First-principles data

Formula, Space group, System, Method, Result
ordered InSb0.75P0.25, "P-43m, no. 215", at the lattice parameters of Ga4Sb3P, PBEsol, avg. NN distance rNN 2.502 Å; average In-site bond length (4 nearest neighbors) 2.577 Å
L12 Pt3Cu, "Pm-3m, no. 221", under +1.2% shear between [110] and [001], PBE, avg. NN distance rNN 2.742 Å; minimum distance from Pt to its nearest neighbors 2.742 Å; maximum first-shell Pt–neighbour separation r_max 2.765 Å
GeSe, -, "nanosheet, biaxially strained in plane by -0.8%", PBEsol, avg. NN distance rNN 2.505 Å; thickness d from the bottommost to the topmost atom 2.661 Å; minimum distance from Ge to its nearest neighbors 2.505 Å; maximum first-shell Ge–neighbour separation r_max 2.664 Å
ordered TiSi0.875Ge0.125, "P2/m, no. 10", "[100] axis strained by +2.4%, remaining dimensions unchanged", PBE, avg. NN distance rNN 2.632 Å; minimum distance from Si to its nearest neighbors 2.612 Å; maximum first-shell Si–neighbour separation r_max 2.960 Å
ZnHgSSe, R3m, "+2% uniaxial strain along [11-20], other dimensions held", PBEsol, avg. NN distance rNN 2.416 Å; minimum distance from Zn to its nearest neighbors 2.317 Å; maximum first-shell Zn–neighbour separation r_max 2.498 Å
Ga4CaO7, "C2/c, no. 15", "under biaxial strain of +2% in the (001) plane, other dimensions fixed", PBE, avg. NN distance rNN 1.909 Å; minimum distance from Ca to its nearest neighbors 2.371 Å; maximum first-shell Ca–neighbour separation r_max 2.450 Å
AlMo3, "Immm, no. 71", under +4.5% shear between [010] and [001], r2SCAN, avg. NN distance rNN 2.659 Å; minimum distance from Al to its nearest neighbors 2.718 Å; maximum first-shell Al–neighbour separation r_max 3.177 Å
ordered In0.8Ga0.2Sb, "Imm2, no. 44", under +2.4% shear between [010] and [100], PBEsol, avg. NN distance rNN 2.754 Å; minimum distance from Ga to its nearest neighbors 2.656 Å; maximum first-shell Ga–neighbour separation r_max 2.703 Å
Cd2AlIn3O8, R-3m, "+3.6% biaxial strain in the (0001) plane, other dimensions held", PBE, avg. NN distance rNN 2.125 Å; minimum distance from O to its nearest neighbors 2.039 Å; maximum first-shell O–neighbour separation r_max 2.333 Å
In3GaP4, Amm2, +1.12% shear strain between [100] and [010], PBEsol, avg. NN distance rNN 2.453 Å; minimum distance from P to its nearest neighbors 2.389 Å; maximum first-shell P–neighbour separation r_max 2.563 Å
GaAlAs2, Cm, "+1.5% uniaxial strain along [100], other dimensions held", PBEsol, avg. NN distance rNN 2.469 Å; minimum distance from Ga to its nearest neighbors 2.473 Å; maximum first-shell Ga–neighbour separation r_max 2.491 Å
HfNb2TaC3, "R3m, no. 160", at the lattice parameters of TaNb2VC3, PBE, avg. NN distance rNN 2.174 Å; average Hf-site bond length (3 nearest neighbors) 2.213 Å
SnCdO2, "P4mm, no. 99", at the lattice parameters of MgSnO2, PBE+D3(BJ), avg. NN distance rNN 2.195 Å; average Cd-site bond length (4 nearest neighbors) 2.243 Å
LuYO3, "P3m1, no. 156", "under biaxial strain of +2% in the (11-20) plane, other dimensions fixed", PBE, avg. NN distance rNN 2.266 Å; minimum distance from O to its nearest neighbors 2.170 Å; maximum first-shell O–neighbour separation r_max 2.665 Å
PdPt3Si4, "Pm, no. 6", at the lattice parameters of Pt3NiSi4, PBEsol, avg. NN distance rNN 2.405 Å; average Pd-site bond length (10 nearest neighbors) 2.616 Å
Sc2Sb4Te9, -, nanosheet, PBEsol, avg. NN distance rNN 2.927 Å; thickness d from the bottommost to the topmost atom 7.402 Å; lattice constant a 4.168 Å; unit-cell parameter b 21.99 Å; average Sc-site bond length (6 nearest neighbors) 2.925 Å
CoAuGe2, Pmn21, "-4.5% uniaxial strain along [100], other dimensions held", PBE, avg. NN distance rNN 2.421 Å; minimum distance from Au to its nearest neighbors 2.463 Å; maximum first-shell Au–neighbour separation r_max 3.112 Å
RbC8, P6/mmm, "+2% uniaxial strain along [0001], other dimensions held", LDA, avg. NN distance rNN 1.616 Å; minimum distance from C to its nearest neighbors 1.424 Å; maximum first-shell C–neighbour separation r_max 1.425 Å
Co2SiGe, Pmc21, "+1.6% uniaxial strain along [100], other dimensions held", PBE, avg. NN distance rNN 2.319 Å; minimum distance from Ge to its nearest neighbors 2.343 Å; maximum first-shell Ge–neighbour separation r_max 2.701 Å
SiTe3S, "Cm, no. 8", at the lattice parameters of GeTe3S, rev-vdW-DF2, avg. NN distance rNN 2.552 Å; average distance from the Si site to the atoms in its nearest-neighbour shell 2.845 Å
Pb2HfTiO6, I4mm, "+2% biaxial strain in the (100) plane, other dimensions held", r2SCAN, avg. NN distance rNN 2.064 Å; minimum distance from Hf to its nearest neighbors 1.934 Å; maximum first-shell Hf–neighbour separation r_max 2.394 Å
Cu5La, "P6/mmm, no. 191", at the lattice parameters of LaPd5, PBEsol, avg. NN distance rNN 2.733 Å; average distance from the Cu site to the atoms in its nearest-neighbour shell 2.679 Å
W2Ba3O8, "R-3m, no. 166", at the lattice parameters of Ba3Cr2O8, PBE, avg. NN distance rNN 2.012 Å; average W-site bond length (4 nearest neighbors) 1.832 Å
GeSb2S4, -, "sheet, on the lattice of GeSb2Se4", rev-vdW-DF2, avg. NN distance rNN 2.689 Å; thickness d from the bottommost to the topmost atom 9.656 Å; average distance from the S site to the atoms in its nearest-neighbour shell 2.757 Å